## α-aluminum oxide, Al vacancy, charge +3, spin 2, about C1 symmetry, nucleus: Al with 6 O at 1.82 to 1.94 Å, 1.9 Å from the atom with the most spin
PBEsol on HSE06 geometries results
remark: a lower, rearranged state exists; the state is in doubt; the ground state is unsure; the isotropic part lacks core polarization
isotropic component of the aluminum-27 hyperfine interaction: -7.44 MHz
²⁷Al anisotropic hyperfine constant b (A∥ = a + 2b): -0.28 MHz